Relaxed structures from a DFT study of the ligand transfer O* + TiF4 → O-TiF3* + F*, which hands F to a top Al atom (originally bonded to 3 O) on bare amorphous Al2O3

They can include metastable forms and reference structures, such as a clean host or a free molecule. Learned potentials proposed many of the starting structures, and made any amorphous part.

A slab (Al36F4H6O57Ti), relaxed in r2SCAN+rVV10 with the first 52 atoms held:
104
Lattice="10.3634 0 0 -0.0736 10.699 0 0 0 25" pbc="T T F"
H 0.559 4.656 6
H 9.607 0.713 6.199
H 5.632 10.403 6.731
O 0.467 5.129 6.829
O 9.748 10.666 6.761
H 9.216 6.821 7.071
O 5.081 10.394 7.52
H 5.85 3.325 7.611
H 1.074 0.032 7.696
O 8.667 6.339 7.703
O 9.895 2.857 7.856
O 7.309 9.059 7.923
O 7.394 1.112 8.008
O 5.21 2.731 8.013
O 2.407 3.369 8.13
Al 9.449 4.684 8.081
Al 1.776 5.05 8.104
O 2.843 6.349 8.106
Al 8.641 10.293 8.097
O 1.708 0.529 8.281
Al 1.059 2.227 8.485
Al 5.694 1.061 8.626
O 7.882 4.029 8.639
O 9.609 8.793 8.656
Al 8.473 2.212 8.85
Al 5.698 9.097 8.78
Al 8.071 7.672 8.858
O 3.776 9.044 9.201
Al 3.864 3.176 9.336
O 0.419 4.942 9.326
O 9.387 0.712 9.424
Al 3.141 7.388 9.432
O 4.031 1.361 9.509
O 6.329 7.542 9.528
Al 2.936 10.63 9.5
O 5.972 10.427 9.972
Al 6.879 4.149 10.114
O 0.801 2.328 10.245
O 5.134 4.168 10.174
Al 10.305 8.272 10.16
O 1.593 7.613 10.329
O 9.011 7.104 10.36
O 7.605 2.534 10.503
O 2.728 4.054 10.619
Al 0.226 0.58 10.739
O 4.096 6.629 10.674
Al 0.954 4.024 10.781
O 1.936 10.629 10.955
O 7.274 5.504 11.122
Al 5.875 6.843 11.183
O 9.971 9.604 11.252
Al 4.009 4.947 11.604
Al 5.854 10.139 11.678
Al 8.948 6.044 11.757
Al 8.114 1.868 12.034
O 10.102 4.593 11.962
Al 1.853 7.174 12.051
O 6.237 8.414 12.148
O 9.79 1.369 12.184
O 7.27 0.365 12.416
O 0.111 7.306 12.46
O 2.46 5.611 12.598
O 5.206 5.952 12.646
O 4.376 10.541 12.594
O 4.568 3.446 12.716
Al 2.479 10.35 12.703
Al 10.084 8.966 12.901
O 2.545 8.492 12.981
O 2.26 1.425 13.335
O 8.526 5.848 13.482
O 7.599 2.689 13.577
O 0.769 10.211 13.555
Al 0.442 1.263 13.677
O 8.526 8.986 13.739
Al 3.452 2.589 13.837
Al 9.89 4.608 13.797
Al 6.853 8.39 13.811
Al 5.912 3.204 13.887
Al 7.885 10.626 14.026
O 0.038 2.928 14.234
Al 4.843 0.025 14.382
Al 2.377 5.353 14.362
Al 5.086 6.058 14.362
O 4.958 1.787 14.561
O 6.353 9.947 14.599
O 0.683 5.588 14.697
O 9.14 0.846 14.848
Al 2.663 8.338 14.819
O 2.966 3.858 14.855
O 6.091 4.664 14.868
O 3.505 6.67 14.902
O 6.439 7.107 14.852
Al 7.628 5.737 15.016
O 3.504 9.818 15.063
Al 8.913 2.551 15.153
O 8.69 4.291 15.357
O 1.179 8.05 15.662
Al 0.185 6.724 15.964
O 8.802 6.47 16.292
F 9.053 2.679 16.956
Ti 8.945 4.739 17.298
F 0.446 5.582 17.304
F 7.196 4.876 17.513
F 9.327 4.397 18.978

A slab (Al36F4H6O57Ti), relaxed in r2SCAN+rVV10 with the first 52 atoms held:
104
Lattice="10.3634 0 0 -0.0736 10.699 0 0 0 25" pbc="T T F"
H 0.559 4.656 6
H 9.607 0.713 6.199
H 5.632 10.403 6.731
O 0.467 5.129 6.829
O 9.748 10.666 6.761
H 9.216 6.821 7.071
O 5.081 10.394 7.52
H 5.85 3.325 7.611
H 1.074 0.032 7.696
O 8.667 6.339 7.703
O 9.895 2.857 7.856
O 7.309 9.059 7.923
O 7.394 1.112 8.008
O 5.21 2.731 8.013
O 2.407 3.369 8.13
Al 9.449 4.684 8.081
Al 1.776 5.05 8.104
O 2.843 6.349 8.106
Al 8.641 10.293 8.097
O 1.708 0.529 8.281
Al 1.059 2.227 8.485
Al 5.694 1.061 8.626
O 7.882 4.029 8.639
O 9.609 8.793 8.656
Al 8.473 2.212 8.85
Al 5.698 9.097 8.78
Al 8.071 7.672 8.858
O 3.776 9.044 9.201
Al 3.864 3.176 9.336
O 0.419 4.942 9.326
O 9.387 0.712 9.424
Al 3.141 7.388 9.432
O 4.031 1.361 9.509
O 6.329 7.542 9.528
Al 2.936 10.63 9.5
O 5.972 10.427 9.972
Al 6.879 4.149 10.114
O 0.801 2.328 10.245
O 5.134 4.168 10.174
Al 10.305 8.272 10.16
O 1.593 7.613 10.329
O 9.011 7.104 10.36
O 7.605 2.534 10.503
O 2.728 4.054 10.619
Al 0.226 0.58 10.739
O 4.096 6.629 10.674
Al 0.954 4.024 10.781
O 1.936 10.629 10.955
O 7.274 5.504 11.122
Al 5.875 6.843 11.183
O 9.971 9.604 11.252
Al 4.009 4.947 11.604
Al 5.899 10.108 11.675
Al 8.942 6.043 11.795
Al 8.109 1.832 11.996
O 10.146 4.627 12.007
Al 1.833 7.174 12.049
O 6.303 8.39 12.145
O 9.788 1.372 12.179
O 7.264 0.367 12.474
O 0.106 7.339 12.503
O 4.407 10.536 12.534
O 2.458 5.626 12.617
O 5.204 5.957 12.642
O 4.57 3.464 12.669
Al 2.529 10.358 12.694
O 2.55 8.513 12.923
Al 10.101 9.019 12.93
O 2.341 1.489 13.217
O 7.604 2.803 13.418
Al 0.592 1.375 13.534
O 8.521 5.833 13.54
O 0.77 10.313 13.551
Al 3.503 2.62 13.815
Al 5.925 3.241 13.801
Al 6.914 8.328 13.819
O 8.553 9.04 13.793
Al 9.9 4.66 13.894
Al 7.805 10.62 14.134
O 0.006 2.897 14.192
Al 4.865 0.041 14.311
Al 2.41 5.372 14.379
Al 5.118 6.056 14.36
O 5.014 1.798 14.488
O 6.286 9.851 14.587
Al 2.716 8.378 14.739
O 2.99 3.863 14.845
O 6.066 4.627 14.849
O 0.737 5.576 14.827
Al 8.746 2.635 14.887
O 3.535 6.706 14.891
O 6.46 7.07 14.871
O 3.426 9.937 14.922
O 8.708 0.966 15.159
Al 7.625 5.655 15.163
O 8.719 4.246 15.463
O 1.204 8.181 15.511
Al 0.241 6.876 15.911
O 8.859 6.758 16.12
F 7.064 5.511 17.153
F 0.349 6.294 17.586
Ti 8.738 5.915 17.824
F 9.148 4.339 18.48
F 8.422 7.056 19.1

A slab (Al36F4H6O57Ti), relaxed in r2SCAN+rVV10 with the first 52 atoms held:
104
Lattice="10.3634 0 0 -0.0736 10.699 0 0 0 25" pbc="T T F"
H 0.559 4.656 6
H 9.607 0.713 6.199
H 5.632 10.403 6.731
O 0.467 5.129 6.829
O 9.748 10.666 6.761
H 9.216 6.821 7.071
O 5.081 10.394 7.52
H 5.85 3.325 7.611
H 1.074 0.032 7.696
O 8.667 6.339 7.703
O 9.895 2.857 7.856
O 7.309 9.059 7.923
O 7.394 1.112 8.008
O 5.21 2.731 8.013
O 2.407 3.369 8.13
Al 9.449 4.684 8.081
Al 1.776 5.05 8.104
O 2.843 6.349 8.106
Al 8.641 10.293 8.097
O 1.708 0.529 8.281
Al 1.059 2.227 8.485
Al 5.694 1.061 8.626
O 7.882 4.029 8.639
O 9.609 8.793 8.656
Al 8.473 2.212 8.85
Al 5.698 9.097 8.78
Al 8.071 7.672 8.858
O 3.776 9.044 9.201
Al 3.864 3.176 9.336
O 0.419 4.942 9.326
O 9.387 0.712 9.424
Al 3.141 7.388 9.432
O 4.031 1.361 9.509
O 6.329 7.542 9.528
Al 2.936 10.63 9.5
O 5.972 10.427 9.972
Al 6.879 4.149 10.114
O 0.801 2.328 10.245
O 5.134 4.168 10.174
Al 10.305 8.272 10.16
O 1.593 7.613 10.329
O 9.011 7.104 10.36
O 7.605 2.534 10.503
O 2.728 4.054 10.619
Al 0.226 0.58 10.739
O 4.096 6.629 10.674
Al 0.954 4.024 10.781
O 1.936 10.629 10.955
O 7.274 5.504 11.122
Al 5.875 6.843 11.183
O 9.971 9.604 11.252
Al 4.009 4.947 11.604
Al 5.836 10.133 11.677
Al 8.919 6.04 11.799
O 10.161 4.663 11.943
Al 8.093 1.846 12.006
Al 1.856 7.193 12.064
O 9.773 1.389 12.166
O 6.223 8.405 12.154
O 7.241 0.365 12.441
O 0.111 7.322 12.531
O 2.461 5.639 12.636
O 5.245 5.89 12.637
O 4.355 10.551 12.568
O 4.448 3.444 12.682
Al 2.439 10.384 12.725
Al 10.071 9.001 12.895
O 2.563 8.513 12.976
O 2.151 1.463 13.328
O 7.503 2.79 13.417
O 8.597 5.712 13.603
O 0.729 10.237 13.572
Al 0.336 1.307 13.721
Al 10.063 4.69 13.745
O 8.517 8.998 13.718
Al 3.362 2.59 13.839
Al 5.808 3.169 13.795
Al 6.858 8.373 13.815
Al 7.869 10.616 14.054
O 10.204 3.03 14.249
Al 4.864 0.044 14.344
Al 2.453 5.383 14.412
Al 5.193 5.977 14.363
O 4.879 1.783 14.485
O 6.343 9.919 14.604
O 9.102 0.95 14.767
O 0.756 5.63 14.813
O 6.529 7.021 14.787
Al 2.839 8.34 14.786
O 2.827 3.818 14.868
O 3.63 6.662 14.885
Al 8.567 2.666 14.953
O 5.859 4.464 14.977
O 3.54 9.868 15.045
Al 7.894 5.936 15.339
Al 0.204 7.036 15.703
O 1.428 8.141 15.721
O 8.338 4.223 15.784
F 7.162 2.137 16.025
O 8.971 7.029 16.111
Ti 6.7 3.871 16.916
F 6.782 5.72 17.006
F 5.062 3.38 17.325
F 7.528 3.484 18.408

A slab (Al36F4H6O57Ti), relaxed in r2SCAN+rVV10 with the first 52 atoms held:
104
Lattice="10.3634 0 0 -0.0736 10.699 0 0 0 25" pbc="T T F"
H 0.559 4.656 6
H 9.607 0.713 6.199
H 5.632 10.403 6.731
O 0.467 5.129 6.829
O 9.748 10.666 6.761
H 9.216 6.821 7.071
O 5.081 10.394 7.52
H 5.85 3.325 7.611
H 1.074 0.032 7.696
O 8.667 6.339 7.703
O 9.895 2.857 7.856
O 7.309 9.059 7.923
O 7.394 1.112 8.008
O 5.21 2.731 8.013
O 2.407 3.369 8.13
Al 9.449 4.684 8.081
Al 1.776 5.05 8.104
O 2.843 6.349 8.106
Al 8.641 10.293 8.097
O 1.708 0.529 8.281
Al 1.059 2.227 8.485
Al 5.694 1.061 8.626
O 7.882 4.029 8.639
O 9.609 8.793 8.656
Al 8.473 2.212 8.85
Al 5.698 9.097 8.78
Al 8.071 7.672 8.858
O 3.776 9.044 9.201
Al 3.864 3.176 9.336
O 0.419 4.942 9.326
O 9.387 0.712 9.424
Al 3.141 7.388 9.432
O 4.031 1.361 9.509
O 6.329 7.542 9.528
Al 2.936 10.63 9.5
O 5.972 10.427 9.972
Al 6.879 4.149 10.114
O 0.801 2.328 10.245
O 5.134 4.168 10.174
Al 10.305 8.272 10.16
O 1.593 7.613 10.329
O 9.011 7.104 10.36
O 7.605 2.534 10.503
O 2.728 4.054 10.619
Al 0.226 0.58 10.739
O 4.096 6.629 10.674
Al 0.954 4.024 10.781
O 1.936 10.629 10.955
O 7.274 5.504 11.122
Al 5.875 6.843 11.183
O 9.971 9.604 11.252
Al 4.009 4.947 11.604
Al 5.889 10.111 11.683
Al 8.922 6.028 11.754
Al 8.133 1.832 12.004
O 10.165 4.697 11.962
Al 1.831 7.147 12.039
O 9.809 1.294 12.239
O 6.286 8.396 12.159
O 7.222 0.395 12.473
O 0.137 7.378 12.504
O 2.483 5.62 12.628
O 5.222 5.94 12.64
Al 2.528 10.348 12.643
O 4.387 10.497 12.58
O 4.555 3.465 12.69
O 2.62 8.486 12.888
Al 10.044 9.015 12.915
O 2.316 1.418 13.166
O 7.557 2.833 13.377
O 8.521 5.904 13.47
Al 0.575 1.394 13.719
O 0.771 10.206 13.714
Al 3.462 2.579 13.775
Al 5.901 3.25 13.848
Al 6.918 8.344 13.838
O 8.516 9.104 13.767
Al 9.934 4.783 13.877
O 10.341 3.032 14.04
Al 7.764 10.67 14.133
Al 4.812 0.033 14.354
Al 2.411 5.31 14.396
Al 5.201 5.992 14.363
O 4.963 1.777 14.502
Al 2.878 8.214 14.629
O 6.249 9.871 14.61
Al 8.747 2.754 14.791
O 2.907 3.772 14.832
O 0.777 5.713 14.789
O 6.099 4.607 14.931
O 3.598 6.618 14.889
O 6.459 7.083 14.879
O 8.769 1.064 15.014
O 3.321 9.89 14.981
Al 7.833 5.851 15.17
O 8.748 4.336 15.408
F 1.139 1.211 15.489
O 1.337 8.229 15.517
O 8.898 6.947 16.005
Ti 1.204 10.058 15.951
Al 0.22 6.824 16.107
F 9.947 9.864 16.561
F 2.103 10.269 17.427
F 1.015 6.423 17.502

A slab (Al36F4H6O57Ti), relaxed in r2SCAN+rVV10 with the first 52 atoms held:
104
Lattice="10.3634 0 0 -0.0736 10.699 0 0 0 25" pbc="T T F"
H 0.559 4.656 6
H 9.607 0.713 6.199
H 5.632 10.403 6.731
O 0.467 5.129 6.829
O 9.748 10.666 6.761
H 9.216 6.821 7.071
O 5.081 10.394 7.52
H 5.85 3.325 7.611
H 1.074 0.032 7.696
O 8.667 6.339 7.703
O 9.895 2.857 7.856
O 7.309 9.059 7.923
O 7.394 1.112 8.008
O 5.21 2.731 8.013
O 2.407 3.369 8.13
Al 9.449 4.684 8.081
Al 1.776 5.05 8.104
O 2.843 6.349 8.106
Al 8.641 10.293 8.097
O 1.708 0.529 8.281
Al 1.059 2.227 8.485
Al 5.694 1.061 8.626
O 7.882 4.029 8.639
O 9.609 8.793 8.656
Al 8.473 2.212 8.85
Al 5.698 9.097 8.78
Al 8.071 7.672 8.858
O 3.776 9.044 9.201
Al 3.864 3.176 9.336
O 0.419 4.942 9.326
O 9.387 0.712 9.424
Al 3.141 7.388 9.432
O 4.031 1.361 9.509
O 6.329 7.542 9.528
Al 2.936 10.63 9.5
O 5.972 10.427 9.972
Al 6.879 4.149 10.114
O 0.801 2.328 10.245
O 5.134 4.168 10.174
Al 10.305 8.272 10.16
O 1.593 7.613 10.329
O 9.011 7.104 10.36
O 7.605 2.534 10.503
O 2.728 4.054 10.619
Al 0.226 0.58 10.739
O 4.096 6.629 10.674
Al 0.954 4.024 10.781
O 1.936 10.629 10.955
O 7.274 5.504 11.122
Al 5.875 6.843 11.183
O 9.971 9.604 11.252
Al 4.009 4.947 11.604
Al 5.856 10.141 11.671
Al 8.983 6.061 11.755
Al 8.107 1.861 12.02
O 10.116 4.588 11.98
Al 1.865 7.158 12.014
O 6.221 8.415 12.145
O 9.788 1.426 12.162
O 7.286 0.351 12.395
O 0.117 7.246 12.403
O 2.44 5.609 12.64
O 4.389 10.591 12.58
O 4.582 3.462 12.714
O 5.189 5.972 12.666
Al 2.496 10.424 12.657
O 2.568 8.54 12.836
Al 10.219 8.891 13.046
O 2.264 1.53 13.293
O 8.556 5.85 13.498
O 0.817 10.313 13.471
Al 0.453 1.32 13.631
O 7.572 2.68 13.571
O 8.543 8.939 13.732
Al 3.459 2.642 13.85
Al 9.921 4.627 13.806
Al 6.855 8.383 13.793
Al 5.899 3.22 13.898
Al 7.912 10.58 13.976
O 0.003 2.95 14.258
Al 4.837 0.039 14.365
Al 2.341 5.388 14.416
Al 5.025 6.09 14.381
O 4.949 1.804 14.576
Al 2.567 8.406 14.638
O 6.352 9.947 14.57
O 9.15 0.82 14.788
O 3.051 3.937 14.88
O 6.052 4.69 14.892
O 0.656 5.524 14.88
O 3.427 6.766 14.898
O 6.431 7.111 14.857
O 0.817 8.187 14.883
Al 7.597 5.731 14.97
O 3.439 9.85 14.99
Al 8.835 2.505 15.076
O 8.564 4.24 15.353
Al 0.157 6.936 15.882
O 8.833 6.345 16.341
F 8.897 2.568 16.885
Ti 8.965 4.619 17.185
F 0.971 6.984 17.326
F 0.149 4.47 17.959
F 7.562 4.64 18.222

A slab (Al36F4H6O57Ti), relaxed in r2SCAN+rVV10 with the first 52 atoms held:
104
Lattice="10.3634 0 0 -0.0736 10.699 0 0 0 25" pbc="T T F"
H 0.559 4.656 6
H 9.607 0.713 6.199
H 5.632 10.403 6.731
O 0.467 5.129 6.829
O 9.748 10.666 6.761
H 9.216 6.821 7.071
O 5.081 10.394 7.52
H 5.85 3.325 7.611
H 1.074 0.032 7.696
O 8.667 6.339 7.703
O 9.895 2.857 7.856
O 7.309 9.059 7.923
O 7.394 1.112 8.008
O 5.21 2.731 8.013
O 2.407 3.369 8.13
Al 9.449 4.684 8.081
Al 1.776 5.05 8.104
O 2.843 6.349 8.106
Al 8.641 10.293 8.097
O 1.708 0.529 8.281
Al 1.059 2.227 8.485
Al 5.694 1.061 8.626
O 7.882 4.029 8.639
O 9.609 8.793 8.656
Al 8.473 2.212 8.85
Al 5.698 9.097 8.78
Al 8.071 7.672 8.858
O 3.776 9.044 9.201
Al 3.864 3.176 9.336
O 0.419 4.942 9.326
O 9.387 0.712 9.424
Al 3.141 7.388 9.432
O 4.031 1.361 9.509
O 6.329 7.542 9.528
Al 2.936 10.63 9.5
O 5.972 10.427 9.972
Al 6.879 4.149 10.114
O 0.801 2.328 10.245
O 5.134 4.168 10.174
Al 10.305 8.272 10.16
O 1.593 7.613 10.329
O 9.011 7.104 10.36
O 7.605 2.534 10.503
O 2.728 4.054 10.619
Al 0.226 0.58 10.739
O 4.096 6.629 10.674
Al 0.954 4.024 10.781
O 1.936 10.629 10.955
O 7.274 5.504 11.122
Al 5.875 6.843 11.183
O 9.971 9.604 11.252
Al 4.009 4.947 11.604
Al 5.909 10.125 11.688
Al 8.97 6.046 11.78
O 9.988 4.465 11.919
Al 8.17 1.808 11.956
Al 1.803 7.154 12.052
O 6.317 8.408 12.161
O 9.85 1.344 12.284
O 0.059 7.317 12.433
O 7.246 0.424 12.506
O 5.205 5.96 12.628
Al 2.538 10.318 12.643
O 4.414 10.528 12.564
O 4.613 3.512 12.694
O 2.35 5.613 12.725
O 2.64 8.479 12.836
Al 10.086 8.996 12.919
O 2.366 1.454 13.104
O 7.673 3.013 13.149
O 8.499 5.74 13.484
Al 9.149 4.073 13.562
O 0.838 10.2 13.585
Al 0.679 1.285 13.738
Al 3.557 2.554 13.673
Al 6.026 3.266 13.813
Al 6.941 8.373 13.841
O 8.563 9.113 13.793
Al 7.809 10.69 14.16
O 0.047 2.913 14.337
Al 5.239 6.031 14.344
Al 4.844 0.001 14.352
O 5.026 1.79 14.458
Al 2.239 5.629 14.54
Al 2.818 8.234 14.627
O 6.303 9.882 14.615
O 2.799 3.779 14.724
O 6.061 4.609 14.919
O 3.704 6.64 14.917
O 6.564 7.063 14.852
O 1.337 7.31 14.93
O 3.454 9.796 14.971
O 8.686 1.026 15.209
Al 7.841 5.752 15.184
O 8.504 4.084 15.368
F 1.496 1.426 15.505
Al 9.184 2.57 15.688
O 1.057 5.058 15.869
Ti 1.575 3.318 16.052
O 8.959 6.667 16.114
Al 0.273 6.717 16.268
F 10.242 2.727 17.034
F 2.556 3.192 17.486
F 0.949 7.258 17.681

A slab (Al36F4H6O57Ti), relaxed in r2SCAN+rVV10 with the first 52 atoms held:
104
Lattice="10.3634 0 0 -0.0736 10.699 0 0 0 25" pbc="T T F"
H 0.559 4.656 6
H 9.607 0.713 6.199
H 5.632 10.403 6.731
O 0.467 5.129 6.829
O 9.748 10.666 6.761
H 9.216 6.821 7.071
O 5.081 10.394 7.52
H 5.85 3.325 7.611
H 1.074 0.032 7.696
O 8.667 6.339 7.703
O 9.895 2.857 7.856
O 7.309 9.059 7.923
O 7.394 1.112 8.008
O 5.21 2.731 8.013
O 2.407 3.369 8.13
Al 9.449 4.684 8.081
Al 1.776 5.05 8.104
O 2.843 6.349 8.106
Al 8.641 10.293 8.097
O 1.708 0.529 8.281
Al 1.059 2.227 8.485
Al 5.694 1.061 8.626
O 7.882 4.029 8.639
O 9.609 8.793 8.656
Al 8.473 2.212 8.85
Al 5.698 9.097 8.78
Al 8.071 7.672 8.858
O 3.776 9.044 9.201
Al 3.864 3.176 9.336
O 0.419 4.942 9.326
O 9.387 0.712 9.424
Al 3.141 7.388 9.432
O 4.031 1.361 9.509
O 6.329 7.542 9.528
Al 2.936 10.63 9.5
O 5.972 10.427 9.972
Al 6.879 4.149 10.114
O 0.801 2.328 10.245
O 5.134 4.168 10.174
Al 10.305 8.272 10.16
O 1.593 7.613 10.329
O 9.011 7.104 10.36
O 7.605 2.534 10.503
O 2.728 4.054 10.619
Al 0.226 0.58 10.739
O 4.096 6.629 10.674
Al 0.954 4.024 10.781
O 1.936 10.629 10.955
O 7.274 5.504 11.122
Al 5.875 6.843 11.183
O 9.971 9.604 11.252
Al 4.009 4.947 11.604
Al 5.872 10.115 11.676
Al 8.951 6.043 11.75
Al 8.14 1.828 12.007
O 10.107 4.589 11.99
Al 1.881 7.188 12.035
O 9.821 1.334 12.229
O 6.243 8.398 12.163
O 7.306 0.323 12.36
O 0.148 7.302 12.434
O 5.227 5.921 12.609
O 4.412 10.583 12.593
O 2.415 5.639 12.704
Al 2.522 10.354 12.651
O 4.518 3.504 12.786
O 2.714 8.502 12.849
Al 10.107 8.944 12.899
O 2.266 1.437 13.187
O 7.549 2.604 13.538
O 8.54 5.909 13.462
O 0.851 10.133 13.575
O 8.555 9.009 13.71
Al 0.499 1.173 13.77
Al 3.422 2.567 13.787
Al 9.763 4.62 13.833
Al 6.911 8.374 13.823
Al 5.911 3.203 13.919
Al 7.9 10.631 13.98
O 0.064 2.928 14.188
Al 5.21 6.013 14.322
Al 4.86 0.027 14.382
Al 2.256 5.665 14.488
O 4.889 1.804 14.585
Al 2.86 8.269 14.648
O 6.374 9.961 14.577
O 9.139 0.851 14.823
O 6.481 7.089 14.836
O 2.697 3.822 14.854
O 6.059 4.617 14.933
O 3.7 6.638 14.913
O 1.376 7.419 15.013
Al 8.86 2.56 15.104
Al 7.774 5.813 15.134
O 3.533 9.784 15.055
O 8.585 4.24 15.243
O 0.645 5.12 15.155
F 1.501 1.501 15.603
Ti 1.199 3.318 15.909
Al 0.176 6.715 16.133
O 8.861 6.805 16.054
F 9.828 2.618 16.645
F 1.743 3.732 17.509
F 0.945 6.554 17.589
